| Compound | Space group | System | Method | Remark | Result |
|---|---|---|---|---|---|
| baddeleyite-type hafnium oxide | - | complex formed by an O vacancy and a La substitutional on Hf, +2 charge state, spin-1/2, at the O site with 3 Hf neighbors at an average distance of 2.08 Å, near-C1 symmetry | DD-PBE0 on HSE06 geometries | - | spin population summed over all Hf atoms -0.04 electrons; spin population summed over all La atoms 0.00 electrons; spin population summed over all O atoms 1.04 electrons |
| ordered Hf₀.₅Zr₀.₅O₂ | Pc, no. 7 | Ti substitutional on Hf, polar orthorhombic phase, Hf and Zr in alternate (001) planes, charge -2, spin 1, about C1 symmetry | r2SCAN on HSE06 geometries | - | spin population summed over all Hf atoms 0.05 electrons; spin population summed over all O atoms 0.26 electrons; spin population summed over all Ti atoms 1.53 electrons; spin population summed over all Zr atoms 0.16 electrons |
| HfSiO4 | I41/amd | vacancy of O next to a vacancy of Si, charge -1, spin 1/2, about C1 symmetry | DD-PBE0 on HSE06 geometries | this charge is never the stable one | spin population summed over all Hf atoms -0.01 electrons; spin population summed over all O atoms 1.00 electrons; spin population summed over all Si atoms 0.01 electrons |
| α-quartz silica | - | complex formed by an O vacancy and a Hf substitutional on Si, charge state -1, total spin 1/2, approximate point group C1 | r2SCAN on HSE06 geometries | a lower, rearranged state exists | spin population summed over all Hf atoms 0.53 electrons; spin population summed over all O atoms 0.28 electrons; spin population summed over all Si atoms 0.19 electrons |